First-principles data

With r2SCAN meta-GGA, we obtain for AlMn₂YGe (I4mm, #107) a mass density of 5.38 g/cm^3, a decomposition energy (negative if stable) of 82 meV atom⁻¹, a cohesion energy of 4.09 eV atom⁻¹ and an electronic DOS g(E_F) of 0.52 per eV per atom.

Calculations on MnW₈Ti (R-3m, #166) (double counting: fixed, bands: r2scan, kelvin: 600) with r2SCAN+DMFT at 600 K with a fixed double counting, paramagnetic yield a gap in the paramagnetic DMFT spectral function of 0.0 eV, an effective mass enhancement from dynamical mean-field theory of 1.15 and a largest persistent on-site moment along one axis in the paramagnetic DMFT solution of 0.43 μB.

With r2SCAN meta-GGA, we obtain for Th₂Ag₂N₂TeSe (P4/nmm, #129) a V/N of 21 Å^3/atom.

Calculations on SiTeO5 (I-4) with r2SCAN+rVV10 yield a mass density of 5.24 g/cm^3, a decomposition energy (negative if stable) of 78 meV atom⁻¹ and a cohesion energy of 4.89 eV atom⁻¹.

With r2SCAN+U, we obtain for Ir₂CoNiO₆ (Pmmm, #47) a calculated band gap of 0.0 eV.

With r2SCAN+rVV10, we obtain for NiAs-type CoSe (P63/mmc) a mass density of 7.43 g/cm^3, a cohesion energy of 4.08 eV atom⁻¹ and an electronic DOS g(E_F) of 0.497 per eV per atom. Experiment gives it a density of 7.65 g/cm³ (NiAs type) and a cohesive energy of 3.74 eV per atom (heats of formation).

Calculations on MoCaO₃ (Pbcm, #57) with vdW-DF3-opt2 yield a mass density of 5.19 g/cm^3, a decomposition energy (negative if stable) of 57 meV atom⁻¹ and an electronic DOS g(E_F) of 0.52 per eV per atom. Experiment gives MoCaO3 (perovskite type, Pnma) a density of 5.171 g/cm³ (X-ray cell volume).

Calculations on BaZrNbSe5 (P-1) with r2SCAN meta-GGA yield a calculated band gap of 0.0 eV.